r²SCAN+rVV10 predicts that Al5Cu6Mn13Te24 (C222) has a shear modulus of elasticity of 15 GPa and a Young's modulus (Y) of 41 GPa. r²SCAN+rVV10 predicts that CsCuS3Te (P2_13) has a shear modulus of elasticity of 5 GPa and a Young's modulus (Y) of 13 GPa. r2SCAN predicts that Mg3Nb3O11Ta3 (P3m1) has a shear modulus of elasticity of 98 GPa and a Young's modulus (Y) of 253 GPa. r2SCAN predicts that platinum digermanide (PtGe2) (Fm-3m) has a shear modulus of elasticity of 12 GPa and a Young's modulus (Y) of 34 GPa. r2SCAN predicts that LiPtSc (F-43m) has a shear modulus of elasticity of 19 GPa and a Young's modulus (Y) of 53 GPa. r2SCAN gives chalcopyrite AgGaS2 (I-42d) a shear modulus of elasticity of 20 GPa and a Young's modulus (Y) of 55 GPa. Measurements on AgGaS2 (I-42d) find a shear modulus of 19 GPa and a Young's modulus of 52 GPa. r²SCAN+rVV10 gives GeP2Se2Zn3 (P-4m2) a shear modulus of elasticity of 40 GPa and a Young's modulus (Y) of 101 GPa. r²SCAN+rVV10 gives HgLi2Se4Si (I-42m) a shear modulus of elasticity of 16 GPa and a Young's modulus (Y) of 43 GPa. r2SCAN predicts that CsPaO3 (Pm-3m) has a shear modulus of elasticity of 73.2 GPa and a Young's modulus (Y) of 187 GPa. r²SCAN+rVV10 gives Cs4In4O7 (C2) a shear modulus of elasticity of 19 GPa and a Young's modulus (Y) of 51 GPa. r2SCAN predicts that GeSi (R-3m) has a shear modulus of elasticity of 63 GPa and a Young's modulus (Y) of 152 GPa. r²SCAN+rVV10 gives ILa4Se4 (I4/m) a shear modulus of elasticity of 26 GPa and a Young's modulus (Y) of 66 GPa.